First-principles data

| crystal | symmetry | case | method | remark | oxygen-17 quadrupole coupling constant (QCC) [MHz] | local spin population from Voronoi analysis [electrons] |
|---|---|---|---|---|---|---|
| quartz (SiO2) | P3221 | C-P pair (CSi–PSi), charge 0, spin 1/2, about C1 symmetry, nucleus: O with 1 C at 1.35 Å and 1 Si at 1.62 Å, 1.35 Å from the atom with the most spin | r2SCAN on HSE06 geometries | this charge is never the stable one | -9.30 | 0.085 |
| monoclinic HfO2 | P21/c | Cr incorporated on the Hf sublattice (CrHf), charge +1, spin 1/2, about C1 symmetry, nucleus: O with 1 Cr at 1.64 Å and 2 Hf at 2.40 to 2.52 Å, 1.64 Å from the atom with the most spin | r2SCAN on HSE06 geometries | - | 1.04 | -0.138 |